Simulation summary

Q: What does AM05 give for a neutral Ru-on-Al antisite (13-fold site) in Al6Ga2Ru (P31m) (27-site supercell)?
A: The N(E) within ~0.4 eV of E_F is 0.368 states/eV per atom.

Task: estimate the r2SCAN+SOC result for Pb2IrNaO6 (R3).
Answer: N(E) within ~0.4 eV of E_F 0.352 states/eV per atom

Q: What does GGA-PBEsol give for a neutral F vacancy in Cs2BiF6 (P-3m1) (27-atom cell) (remark: doubtful: the average over energy may be far from the value at the Fermi level itself, and can even change the other way)?
A: The N(E) within ~0.4 eV of E_F is 0.221 states/eV per atom.

Task: estimate the r2SCAN+SOC result for a Ta dopant on a Nb site in MoW6Nb (Cmmm) (1 out of 4).
Answer: N(E) within ~0.4 eV of E_F 0.372 states/eV per atom

Q: What does optPBE-vdW give for a Ge dopant on a C site in AlTa2HfC2 (P63/mmc) (1 out of 16)?
A: The N(E) within ~0.4 eV of E_F is 0.293 states/eV per atom.

Q: What does r²SCAN give for a Cd dopant on a Cu site (site 3 of 3) in Zn4Cu3Ag (P4/mmm) (1 out of 12)?
A: The N(E) within ~0.4 eV of E_F is 0.241 states/eV per atom.

Task: estimate the DFT-LDA result for Bi2Te3-type In2Te3.
Answer: N(E) within ~0.4 eV of E_F 0.394 states/eV per atom

Task: estimate the r²SCAN result for Ga6Nd (P4/nbm).
Answer: N(E) within ~0.4 eV of E_F 1.473 states/eV per atom, electron spin polarization in an energy window around E_F 82.56 % and max. atomic spin moment m_s 3.072 Bohr magnetons

Q: What does rev-vdW-DF2 give for a neutral H interstitial in WTa2Zr2C5 (C2/m) (30-site supercell)?
A: The N(E) within ~0.4 eV of E_F is 0.269 states/eV per atom.

Q: What does HSE give for Sn3Ge4Si5 (Cm)?
A: The N(E) within ~0.4 eV of E_F is 0.038 states/eV per atom.

Q: What does HSE give for Al3Ta5 (Fmmm)?
A: The N(E) within ~0.4 eV of E_F is 0.385 states/eV per atom.

Q: What does HSE give for a Ru dopant on a Co site (site 1 of 3) in Co5La2B4 (Fmmm) (1 out of 15)?
A: The N(E) within ~0.4 eV of E_F is 0.188 states/eV per atom.

Task: estimate the r2SCAN+D3(BJ) result for Ta2WMoS8 (Imm2).
Answer: N(E) within ~0.4 eV of E_F 0.335 states/eV per atom

Task: estimate the HISS result for Ag3Au2Ni4 (C2/m).
Answer: N(E) within ~0.4 eV of E_F 0.222 states/eV per atom, electron spin polarization in an energy window around E_F -4.96 % and max. atomic spin moment m_s 1.002 Bohr magnetons

Task: estimate the MS-PBEl result for ordered Ta1.25Nb0.75C (Cm).
Answer: N(E) within ~0.4 eV of E_F 0.316 states/eV per atom

Task: estimate the HSE result for a neutral O vacancy in Ti5O (C2/c) (36-site supercell).
Answer: N(E) within ~0.4 eV of E_F 0.525 states/eV per atom

Q: What does optB88-vdW give for a Sb dopant on a Bi site in BiCuSr (P-6m2) (1 out of 8)?
A: The N(E) within ~0.4 eV of E_F is 0.245 states/eV per atom.

Task: estimate the HSE result for TaW2SnS8 (Imm2).
Answer: N(E) within ~0.4 eV of E_F 0.162 states/eV per atom

Q: What does HSE give for RhZr (Cmcm)?
A: The N(E) within ~0.4 eV of E_F is 0.339 states/eV per atom.

Q: What does HSEsol give for Pd2Nb (Immm)?
A: The N(E) within ~0.4 eV of E_F is 0.490 states/eV per atom.

Task: estimate the r²SCAN result for Al3Pd2Y (P6/mmm).
Answer: N(E) within ~0.4 eV of E_F 0.388 states/eV per atom

Task: estimate the GGA-PBEsol result for a Mn dopant on a Fe site (14-fold site) in Fe3Ta2Ti (P4/mmm) (1 out of 12).
Answer: N(E) within ~0.4 eV of E_F 0.774 states/eV per atom, electron spin polarization in an energy window around E_F 49.02 %, total spin moment per cell 5.885 Bohr magnetons and max. atomic spin moment m_s 1.037 Bohr magnetons

Task: estimate the BEEF-vdW result for a 2D sheet of TaGeTe4.
Answer: N(E) within ~0.4 eV of E_F 0.396 states/eV per atom

Q: What does GGA-PBEsol give for a Cr dopant on a Ti site in C15 Co2Ti (Fd-3m) (1 out of 8)?
A: The N(E) within ~0.4 eV of E_F is 1.398 states/eV per atom, the electron spin polarization in an energy window around E_F is -5.69 %, the total spin moment per cell is 5.419 Bohr magnetons and the max. atomic spin moment m_s is 2.459 Bohr magnetons.

Q: What does GGA-PBEsol give for a neutral Ti vacancy (site 3 of 3) in AlTaTi6C4 (P-6m2) (48-site supercell)?
A: The N(E) within ~0.4 eV of E_F is 0.491 states/eV per atom.

Q: What does HISS give for LaIrZn (Pnma)?
A: The N(E) within ~0.4 eV of E_F is 0.393 states/eV per atom.

Q: What does GGA-PBEsol give for a Zr dopant on a Pu site in PuH3 (P-3m1) (1 out of 12)?
A: The N(E) within ~0.4 eV of E_F is 1.054 states/eV per atom, the electron spin polarization in an energy window around E_F is 8.02 %, the total spin moment per cell is 4.543 Bohr magnetons and the max. atomic spin moment m_s is 4.046 Bohr magnetons.

Task: estimate the r2SCAN+SOC result for a Sn dopant on an As site (site 2 of 2) in Sc8As3Se4 (C2/m) (1 out of 6).
Answer: N(E) within ~0.4 eV of E_F 0.463 states/eV per atom

Task: estimate the DFT-LDA result for a Mn dopant on a Pt site in fluorite-type In2Pt (1 out of 8).
Answer: N(E) within ~0.4 eV of E_F 0.452 states/eV per atom, electron spin polarization in an energy window around E_F -9.66 %, total spin moment per cell 3.122 Bohr magnetons and max. atomic spin moment m_s 3.054 Bohr magnetons

Task: estimate the SCAN result for AlRhRuSi (F-43m).
Answer: N(E) within ~0.4 eV of E_F 0.326 states/eV per atom

Task: estimate the r²SCAN result for LuPd2Si (Pnma).
Answer: N(E) within ~0.4 eV of E_F 0.357 states/eV per atom

Task: estimate the SOGGA result for Al12Ga3Zn (P4/mmm) (remark: doubtful).
Answer: N(E) within ~0.4 eV of E_F 0.422 states/eV per atom